Computed values

1. tetragonal Cd₄Au₂K (space group I4/mmm): r2SCAN bulk elastic modulus 60 GPa
2. triclinic Zn₁₅HgSi₈O₃₂ (space group P1): r2SCANh E_f -2.2 eV per atom
3. monoclinic Be₂Si₂AsP₃ (space group C2): r2SCAN volume 17 Å^3/atom
4. CdZn2S3 (space group Cmc21), (310) surface: r2SCAN specific surface energy 0.5 J/m²
5. orthorhombic Cr₂VC₂ (space group Cmcm), (011) face, nonmagnetic calculation: r2SCAN+rVV10 work function 4.2 eV
6. tetragonal AlMg₂CuTe₄ (space group I-42m): r2SCAN+rVV10 magnetic moment 0.0 μB/atom
7. AlNbO4 (space group Pbcn): r2SCAN shear modulus μ 120 GPa, tensile modulus 310 GPa
8. tetragonal MnSr₂Si₂O₇ (space group P-42₁m): r2SCAN density 3.88 g/cm^3, E_hull (compound itself excluded from the hull) -9 meV atom⁻¹, cohesion energy 6.06 eV per atom
9. orthorhombic Cd₂₄HgMg₇Te₃₂ (space group Fmm2): HSEsol E_f -0.6 eV per atom
10. tetragonal BeMgSe₂ (space group I-42d), (101) face: r2SCAN specific surface energy 0.7 J/m²
11. beta-AlNaO₂, (011) face: r2SCAN+rVV10 specific surface energy 1.6 J/m²
12. orthorhombic TlZr₃C (space group Cmcm): r2SCAN volume 19 Å^3/atom
13. cubic ZrHfSrBaO₆ (space group F-43m): HSE06 calculated E_gap 5.0 eV
14. triclinic NbHf₇O₁₆ (space group P1): r2SCAN E_f -3.6 eV per atom
15. orthorhombic Eu₂Si (space group Pnma): r2SCAN density 6.35 g/cm^3, E_hull (compound itself excluded from the hull) -5 meV atom⁻¹, cohesion energy 3.59 eV per atom, total density of states (TDOS) at EF 0.32 per eV per atom
16. orthorhombic LuSi (space group Cmcm): r2SCAN magnetic moment 0.0 μB/atom
17. LiNbTeO6 (space group R3), (01-15) surface: r2SCAN specific surface energy 1.2 J/m²
18. tetragonal ZrY₄N₅ (space group I4/m): LDA bulk elastic modulus 202 GPa
19. TaPd8 (space group I4/mmm): OFR2 magnetic moment 0.0 μB/atom
20. trigonal ZrSc₂N₃ (space group P-3m1): r2SCAN elongation of the Wulff shape 1, flatness of the Wulff construction 1, largest {hkl} Wulff area fraction 100 %, average surface energy of the equilibrium crystal shape 1.47 J/m², energy of formation of a 5 nm nanocrystal -1.976 eV per atom, equilibrium crystal shape (ECS) sphericity Ψ 0.81
21. tetragonal BiTi (space group P4/nmm): rev-vdW-DF2 E_f -0.2 eV per atom
22. orthorhombic ZrSc₂O (space group Cmmm): r2SCAN shear modulus μ 59 GPa, tensile modulus 149 GPa
23. Y2NiAl4Si2 (space group I4/mmm): r2SCAN density 4.13 g/cm^3, E_hull (compound itself excluded from the hull) -19 meV atom⁻¹, cohesion energy 4.72 eV per atom, total density of states (TDOS) at EF 0.33 per eV per atom
24. trigonal Sn₂Ti₆N (space group P-3m1), nonmagnetic calculation: r2SCAN volume 16 Å^3/atom
25. CoPt5 (space group Cmmm): r2SCAN E_f -0.1 eV per atom
26. trigonal ReCrBaO₆ (space group P312): r2SCAN shear modulus μ 38 GPa, tensile modulus 102 GPa
27. cubic Nb₈Co₇YSr₁₆O₄₈ (space group Fm-3m): r2SCAN+U volume 12 Å^3/atom
28. rhombohedral WLaN₃: an optimally tuned hybrid (PBE-based) tuned fraction of short-range exact exchange 10.0 %, Wannier spread Ω of the orbital used for tuning 2.38 Å²
29. tetragonal Hg₃MgTe₄ (space group I-42m), (001) face: r2SCAN+rVV10 VBM depth below vacuum 5.5 eV
30. monoclinic ZnMg₂S₃ (space group Cc): r2SCAN+rVV10 density 2.71 g/cm^3, E_hull (compound itself excluded from the hull) 50 meV atom⁻¹, cohesion energy 3.83 eV per atom
31. Ruddlesden–Popper Sr3Ti2O7 (space group I4/mmm): r2SCAN magnetic moment 0.0 μB/atom
32. orthorhombic Mn₂TiB₄ (space group Immm): r2SCAN, for its lowest face specific surface energy 2.20 J/m², work function Φ 3.70 eV